DFT results

Task: estimate the GGA-PBEsol result for the (201) surface of monoclinic Sc3B3N [C2/m].
Answer: electron work function 3.39 eV

Task: estimate the r²SCAN result for the (211) surface of orthorhombic ThIrSb3 [Pbcm].
Answer: electron work function 4.07 eV

Task: estimate the r²SCAN result for the (0001) surface of trigonal BaSrCu2As2 [P-3m1].
Answer: electron work function 1.73 eV

Task: estimate the GGA-PBEsol result for the (211) surface of cubic Ba4Sn3SbO12 [Im-3m].
Answer: electron work function 4.80 eV

Q: What does GGA-PBEsol give for the (221) surface of cubic Nb6AlSn [Pm-3]?
A: The electron work function is 3.96 eV.

Task: estimate the r²SCAN result for the (331) surface of cubic CoAl2 [Fm-3m] (NSP calculation).
Answer: electron work function 4.43 eV

Q: What does GGA-PBEsol give for the (112) surface of tetragonal Ho4Sb3 [I4/mmm]?
A: The electron work function is 3.74 eV.

Q: What does r2SCAN+rVV10 give for the (010) surface of orthorhombic Cs2Au2Cd [Immm]?
A: The electron work function is 2.55 eV.